Simulation summary

RbIO3 (I-43m) / r²SCAN / electron Fröhlich coupling constant α: 3.48 / large electron polaron binding energy: 105.3 meV / hole Fröhlich coupling constant α: 3.00 / large-polaron binding energy E_p (holes): 90.3 meV / ε_∞ (polaron model input): 3.32 / total (electronic + ionic) dielectric constant used for polaron modeling: 8.3
Ta3O4F7 (C2/m), (001) surface / r²SCAN+rVV10 / surface energy per unit area: 0.10 J/m²
F7InPb (P21/c, No. 14) / r²SCAN+rVV10 / splitting between the top two valence bands at the VBM: 0.03 eV / smallest vertical gap to the next band up among states near the conduction band edge: 0.49 eV / closest approach in energy of the top valence band to the next lower band around the VBM: 0.00 eV / energy separation between the CBM and the opposite-spin conduction band edge: 0.00 eV / abs(E_v↑ − E_v↓): 0.00 eV
In2O3: In2O3 with 1 Ga, 1 O and 1 H added, and 1 In removed, in charge state +1, structure a7b3e2 / our DFT code (PBEsol) / energy referenced to the starting point: -0.32 eV
CuGaSe2, doped with 10^15 cm⁻³ Be, grown at 350 °C with anion share 1 and copper share 0.9 / VASP (PBEsol) / acceptor binding energy: 0.0408 eV
Al7CuHTh4 (P3m1, No. 156), spin-unpolarized / r²SCAN / ρ: 7.06 g cm⁻³ / cohesive energy (E_coh): 4.72 eV/atom / electronic DOS g(E_F): 0.337 per eV per atom
Cs3F4H2I (Amm2, No. 38), spin-unpolarized / r²SCAN+rVV10 / atomic volume: 23.4 A^3/atom
VW (P4/nmm, No. 129) / PBE / calculated band gap: 0.00 eV